Calculated properties

With rev-vdW-DF2, we obtain for pseudomorphic Os on TiN(111) with a full monolayer of O on the next N sites (remark: the same calculation in r2SCAN+rVV10 missed its lab check on wetting; an idealized termination) a ΔE per atom for adding monolayer 1 from unstrained bulk metal (< 0 for wetting) of 3.42 eV, a ΔE per atom for adding monolayer 2 from unstrained bulk metal of -0.49 eV, a ΔE per atom for adding monolayer 3 from unstrained bulk metal of 0.27 eV, a change in surface energy on adding the first monolayer, relative to the bulk metal of 7.09 J/m2 and a first-layer binding energy per atom with respect to isolated gas-phase atoms (positive if bound) of 5.29 eV.
Calculations on pseudomorphic Os on bare θ-TaN(0001), ending in Ta with rev-vdW-DF2 (remark: the same calculation in r2SCAN+rVV10 missed its lab check on wetting) yield a ΔE per atom for adding monolayer 1 from unstrained bulk metal (< 0 for wetting) of -0.07 eV, a ΔE per atom for adding monolayer 2 from unstrained bulk metal of 0.54 eV, a ΔE per atom for adding monolayer 3 from unstrained bulk metal of 0.20 eV, a change in surface energy on adding the first monolayer, relative to the bulk metal of -0.14 J/m2 and a first-layer binding energy per atom with respect to isolated gas-phase atoms (positive if bound) of 8.78 eV.
With r2SCAN+rVV10, we obtain for an Ta(110) substrate with a pseudomorphic V coating (remark: this method missed its lab check on wetting) a ΔE per atom for adding monolayer 1 from unstrained bulk metal (< 0 for wetting) of -0.05 eV, a ΔE per atom for adding monolayer 2 from unstrained bulk metal of 0.05 eV, a ΔE per atom for adding monolayer 3 from unstrained bulk metal of 0.12 eV, a change in surface energy on adding the first monolayer, relative to the bulk metal of -0.11 J/m2, a first-layer binding energy per atom with respect to isolated gas-phase atoms (positive if bound) of 4.96 eV and a subsurface burial energy of the first monolayer, per atom (negative if burial is favored) of 0.18 eV.
With RPBE, we obtain for pseudomorphic V on Al(110) (remark: the same calculation in r2SCAN+rVV10 missed its lab check on wetting) a ΔE per atom for adding monolayer 1 from unstrained bulk metal (< 0 for wetting) of 0.82 eV, a ΔE per atom for adding monolayer 2 from unstrained bulk metal of 0.28 eV, a ΔE per atom for adding monolayer 3 from unstrained bulk metal of -0.20 eV, a change in surface energy on adding the first monolayer, relative to the bulk metal of 1.12 J/m2, a first-layer binding energy per atom with respect to isolated gas-phase atoms (positive if bound) of 4.02 eV and a subsurface burial energy of the first monolayer, per atom (negative if burial is favored) of -1.04 eV.
Calculations on pseudomorphic W on Ta(100) with r2SCAN+rVV10 (remark: this method missed its lab check on wetting) yield a ΔE per atom for adding monolayer 1 from unstrained bulk metal (< 0 for wetting) of 0.73 eV, a ΔE per atom for adding monolayer 2 from unstrained bulk metal of 0.13 eV, a ΔE per atom for adding monolayer 3 from unstrained bulk metal of 0.26 eV, a change in surface energy on adding the first monolayer, relative to the bulk metal of 1.08 J/m2, a first-layer binding energy per atom with respect to isolated gas-phase atoms (positive if bound) of 7.62 eV and a subsurface burial energy of the first monolayer, per atom (negative if burial is favored) of -0.81 eV.
Calculations on pseudomorphic Al on Pd(110) with rev-vdW-DF2 (remark: the same calculation in r2SCAN+rVV10 missed its lab check on wetting) yield a ΔE per atom for adding monolayer 1 from unstrained bulk metal (< 0 for wetting) of -2.13 eV, a ΔE per atom for adding monolayer 2 from unstrained bulk metal of 0.02 eV, a ΔE per atom for adding monolayer 3 from unstrained bulk metal of -0.20 eV, a change in surface energy on adding the first monolayer, relative to the bulk metal of -3.15 J/m2, a first-layer binding energy per atom with respect to isolated gas-phase atoms (positive if bound) of 5.48 eV and a subsurface burial energy of the first monolayer, per atom (negative if burial is favored) of -0.13 eV.
Calculations on Ni grown pseudomorphically on the clean TiN(100) surface with RPBE (remark: the same calculation in r2SCAN+rVV10 missed its lab check on wetting) yield a ΔE per atom for adding monolayer 1 from unstrained bulk metal (< 0 for wetting) of 1.07 eV, a ΔE per atom for adding monolayer 2 from unstrained bulk metal of -0.04 eV, a ΔE per atom for adding monolayer 3 from unstrained bulk metal of 0.00 eV, a change in surface energy on adding the first monolayer, relative to the bulk metal of 1.92 J/m2 and a first-layer binding energy per atom with respect to isolated gas-phase atoms (positive if bound) of 3.06 eV.
With rev-vdW-DF2, we obtain for pseudomorphic Fe on the (111) surface of fcc Co (remark: the same calculation in r2SCAN+rVV10 missed its lab check on wetting; a layer relaxed to another structure in this method) a ΔE per atom for adding monolayer 1 from unstrained bulk metal (< 0 for wetting) of 0.20 eV, a ΔE per atom for adding monolayer 2 from unstrained bulk metal of 0.12 eV, a change in surface energy on adding the first monolayer, relative to the bulk metal of 0.62 J/m2, a first-layer binding energy per atom with respect to isolated gas-phase atoms (positive if bound) of 4.83 eV and a subsurface burial energy of the first monolayer, per atom (negative if burial is favored) of -0.06 eV.
Calculations on pseudomorphic Ir on bare ZrN(100) with RPBE (remark: the same calculation in r2SCAN+rVV10 missed its lab check on wetting) yield a ΔE per atom for adding monolayer 1 from unstrained bulk metal (< 0 for wetting) of 1.48 eV, a change in surface energy on adding the first monolayer, relative to the bulk metal of 2.26 J/m2 and a first-layer binding energy per atom with respect to isolated gas-phase atoms (positive if bound) of 5.05 eV.
Calculations on Ta grown pseudomorphically on the clean MgO(100) surface with r2SCAN+rVV10 (remark: this method missed its lab check on wetting) yield a ΔE per atom for adding monolayer 1 from unstrained bulk metal (< 0 for wetting) of 2.52 eV, a ΔE per atom for adding monolayer 2 from unstrained bulk metal of -0.08 eV, a ΔE per atom for adding monolayer 3 from unstrained bulk metal of 0.22 eV, a change in surface energy on adding the first monolayer, relative to the bulk metal of 4.58 J/m2 and a first-layer binding energy per atom with respect to isolated gas-phase atoms (positive if bound) of 5.79 eV.
Calculations on an Ag(100) substrate with a pseudomorphic W coating with RPBE (remark: the same calculation in r2SCAN+rVV10 missed its lab check on wetting) yield a ΔE per atom for adding monolayer 1 from unstrained bulk metal (< 0 for wetting) of 2.94 eV, a ΔE per atom for adding monolayer 2 from unstrained bulk metal of -0.20 eV, a change in surface energy on adding the first monolayer, relative to the bulk metal of 5.31 J/m2, a first-layer binding energy per atom with respect to isolated gas-phase atoms (positive if bound) of 4.72 eV and a subsurface burial energy of the first monolayer, per atom (negative if burial is favored) of -0.97 eV.
Calculations on Co grown pseudomorphically on the clean TiC(100) surface with RPBE (remark: the same calculation in r2SCAN+rVV10 missed its lab check on wetting) yield a ΔE per atom for adding monolayer 1 from unstrained bulk metal (< 0 for wetting) of 1.17 eV, a ΔE per atom for adding monolayer 2 from unstrained bulk metal of -0.48 eV, a ΔE per atom for adding monolayer 3 from unstrained bulk metal of 0.28 eV, a change in surface energy on adding the first monolayer, relative to the bulk metal of 2.00 J/m2 and a first-layer binding energy per atom with respect to isolated gas-phase atoms (positive if bound) of 3.18 eV.